First-principles data

1. Ge(111) with one H on every top Ge atom after H→Cl exchange of 4.8 per nm², cell area 1.25 nm²: r2SCAN+rVV10 (remark: from a provisional projection) ⟨ICOHP⟩ of Cl–Ge bonds, added Cl bound to 1 Ge -6.25 eV, mean Cl-Ge bond order (ICOBI) for added Cl bonded to 1 Ge 0.88